First-principles data

DFT (r2SCAN) gives an In atom (bonded to 6 O; 3.87 Å from the defect) at interstitial H (charge -1; as a hydroxyl; nearest metals Zn at 2.3 Å, Ga at 2.3 Å, In at 2.6 Å, Ga at 2.7 Å and Ga at 3.2 Å) in amorphous InGaZnO4 (remark: such values missed their lab check, which had only other elements; a learned potential made the glass; it may ionize in a larger cell; metals trap two of the electrons, and in HSE06 such forms are almost never as stable as charge +1; includes a lasting rearrangement of the glass) a quadrupole coupling constant C_Q of ¹¹⁵In of 218 MHz and an EFG asymmetry parameter η of 0.06.